Calculated properties

crystal	symmetry	case	theory	remark	result
Si2CGe	Pm	at 1.5 GPa	PW91	-	density of states within about 0.2 eV of the Fermi energy 0.063 states/eV per atom
SiSn	Pmma	+0.75% biaxial strain in the (001) plane	r²SCAN	doubtful	density of states within about 0.2 eV of the Fermi energy 0.034 states/eV per atom
trigonal Ti2PtSe2Te4	P3m1, no. 156	-	LAK	-	density of states within about 0.2 eV of the Fermi energy 0.396 states/eV per atom
tetragonal FePt2Ni	P4/mmm, no. 123	uniaxial [001] strain of +2%	revPBE	-	density of states within about 0.2 eV of the Fermi energy 0.797 states/eV per atom; mean Fermi speed 3.680 10⁵ m/s; spin polarization ratio near the Fermi energy -53.69 %; largest local spin magnetic moment μ_spin 3.196 Bohr magnetons
C15 CaAl2	Fd-3m	-	LDA (VWN)	-	density of states within about 0.2 eV of the Fermi energy 0.465 states/eV per atom
CaF2-type cobalt disilicide	-	-	PBE	-	density of states within about 0.2 eV of the Fermi energy 0.350 states/eV per atom; mean Fermi speed 7.389 10⁵ m/s
PtNiTe2	R3m	+0.5% biaxial strain in the (0001) plane	PBE+D3(BJ)	-	density of states within about 0.2 eV of the Fermi energy 0.521 states/eV per atom; mean Fermi speed 6.977 10⁵ m/s; ΔE vs. the undeformed cell 0.528 meV per atom; mean in-plane stress (negative in compression) 0.779 GPa
Pd2GeSi	Pmc21	+5.4% shear strain between [001] and [100]	PBE	-	density of states within about 0.2 eV of the Fermi energy 0.288 states/eV per atom
ZrSnSe4	-	sheet	PBEsol	-	density of states within about 0.2 eV of the Fermi energy 0.197 states/eV per atom
TaHf3N4	R-3m	at 1.5 GPa	PBEsol	-	density of states within about 0.2 eV of the Fermi energy 0.339 states/eV per atom
hexagonal TaPbSe2	P-6m2, no. 187	-	PBEsol	-	density of states within about 0.2 eV of the Fermi energy 0.417 states/eV per atom; mean Fermi speed 5.024 10⁵ m/s; isotropically averaged Drude plasma energy 4.353 eV; free-carrier plasma energy in the ab plane 5.052 eV; Drude ħω_p (c-axis component) 2.405 eV; bulk resistivity × MFP, directional mean 18.41 10⁻¹⁶ Ω m²
Pb2NCl	R-3m	-	r2SCAN+rVV10	-	density of states within about 0.2 eV of the Fermi energy 0.089 states/eV per atom